Calculated properties

Formula & Symmetry & System & Functional & Remark & Energy of substitution [eV] \\
\hline
stannite-type CZTSe & - & gallium replacing copper, 1 out of 10 & SevenNet-0+D3(BJ) (machine-learned potential) & - & -0.47 \\
TiMo3Se4Te4 & P3m1 & sulfur replacing selenium (site 2 of 4), 1 out of 12 & PET-OMAD-S (machine-learned potential) & doubtful: it includes the strain energy of another functional's geometry & -0.23 \\
Ba2ZnAl7 & P-4m2 & Y substituting for Ba, 1 in 8 & PET-OMAD-S (machine-learned potential) & - & -0.06 \\
Sc3MoO6 & R-3 & hafnium replacing scandium, 1 out of 12 & HSE06 hybrid DFT & - & 1.68 \\
hexagonal chromium disilicide & - & sulfur replacing silicon, 1 out of 18 & r2SCAN meta-GGA & - & 2.80 \\
Hf2TiInC & P2/m & gallium replacing indium, 1 out of 6 & DFT (PBEsol) & doubtful: it relaxed to a cell whose proportions differ from the given one's by over 8% & -0.39 \\
platinum(II) sulfide & P42/m & hafnium replacing platinum (site 1 of 3), 1 out of 16 & BLYP & doubtful: it includes the strain energy of another functional's geometry & -1.92 \\
CdGa5Al5O16 & Cm & Ge substituting for Ga (site 3 of 4), 1 in 5 & DFT (PBEsol) & doubtful & 2.23 \\
Sc2Pt5Ge & Pbam & Zr substituting for Sc, 1 in 8 & PET-OMat-S (machine-learned potential) & - & 0.65 \\
In2S2Se & C2/c & lead replacing indium, 1 out of 12 & HSE06 hybrid DFT & - & 1.53 \\
xifengite (Fe5Si3) & - & niobium replacing iron (8-fold site), 1 out of 20 & r2SCAN meta-GGA & doubtful & 1.37 \\
Ta2Mo3S5Se5 & P1 & bismuth replacing molybdenum (next to 4 S and 2 Se), 1 out of 6 & HSE06 hybrid DFT & doubtful: it includes the strain energy of another functional's geometry & 4.88 \\